DFT results

TiAuCu$_{2}$ (space group P4/mmm, tetragonal) | PBEsol | net magnetic moment μ 0.12 μB per atom
CoPt (space group Pm-3m, cubic) | PW91 | net magnetic moment μ 1.14 μB per atom [experiment: CoPt (tetragonal, P4/mmm): saturation moment per atom 1.18 μB]
KCr$_{3}$O$_{8}$ (space group C2/m, monoclinic), magnetic moments reversed on every other (010) plane | PBE | net magnetic moment μ 0.00 μB per atom
SrCaCo$_{2}$O$_{4}$ (space group I4/mmm, tetragonal) | PBE+U | net magnetic moment μ 0.68 μB per atom